Calculated properties

- rhombohedral NaCo₂O₄ in R3̄m, (0001) surface plane: DFT-r2SCAN surface energy 0.62 J/m²
- tetragonal Y₂Pd₅Si₂ in P4/mmm: DFT-r2SCAN bulk modulus 140 GPa
- orthorhombic LaTaO₄: DFT-r2SCAN density 7.76 g/cm³, energy above competing phases -49 meV/atom, cohesive energy 7.39 eV/atom
- orthorhombic SrNdGaO₄ in Pna2₁, against: CdTe: G0W0 from r2SCAN (remark: 4f levels left out) calculated band gap by G0W0 6.10 eV
- monoclinic Ti₃Nb₂WO₁₄ in C2/m: DFT-HSE06 calculated least direct gap 3.66 eV, calculated band gap with spin-orbit coupling 2.78 eV
- trigonal GaAl₅O₉ in P3̄: DFT-r2SCAN formation energy -3.10 eV per atom
- triclinic RuC₂O₂I₂ in P1̄: r2SCAN+rVV10 formation energy -0.66 eV per atom
- Cu3GaAl10O18 in P1: DFT-r2SCAN magnetic moment 0.00 μB per atom
- orthorhombic WNi₆Sn in Pmmn: DFT-r2SCAN bulk modulus 219 GPa
- KInO2 in R-3m, (10-14) surface: DFT-r2SCAN (remark: on (10−14), O next to In, H to O) energy of H2O's fragments side by side in the try's functional -0.93 eV
- monoclinic Cd₁₁Zn₄AlPTe₁₅ in Cm: HSEsol formation energy -0.52 eV per atom
- hexagonal Ta₂AlB₆ in P6/mmm: DFT-r2SCAN bulk modulus 275 GPa
- orthorhombic Pr₂TeSe₂ in Pnma: DFT-r2SCAN bulk modulus 62 GPa
- orthorhombic Mg₂WMoN₄ in Pbcm: DFT-HSE06 calculated least direct gap 2.04 eV
- RbCa2Mo2O8(OH)·H2O in Cc: DFT-HSE06 formation energy -2.13 eV per atom
- trigonal Ge₃SiO in P3: DFT-r2SCAN density 4.42 g/cm³, energy above competing phases 108 meV/atom, cohesive energy 4.63 eV/atom
- calcium-ferrite-type CaGa₂O₄, Agᵢ: r2SCAN, against HSE06's band edges defect's donor level, below the conduction-band bottom 0.50 eV, defect's acceptor level, above the valence-band top 4.58 eV, defect's deepest level, from the nearer band edge 1.48 eV
- Cu3Ir3S8 in R-3m: DFT-r2SCAN formation energy -0.42 eV per atom
- tetragonal Al₂SbAs in I4̄2d: HSE06 with spin-orbit coupling calculated band gap 1.67 eV
- monoclinic Ge₃₁MoAsTe₇Se₂₄ in Cm: r2SCAN+rVV10 density 5.66 g/cm³, energy above competing phases 101 meV/atom, cohesive energy 3.51 eV/atom, states at Fermi level 0.00 per eV per atom
- rhombohedral Ba₂NF in R3̄m: r2SCAN+rVV10 shear modulus 27 GPa, Young's modulus 69 GPa
- tetragonal KGaO₂ in I4̄2d: the study of doping limits (r2SCAN, against HSE06's band edges) n-type doping limit below the conduction-band bottom -0.22 eV
- trigonal Sn₂GeO₆ in P321: DFT-HSE06 volume 10.9 Å³ per atom
- rhombohedral ZnIn₂SnO₆ in R3: DFT-r2SCAN shear modulus 71 GPa, Young's modulus 188 GPa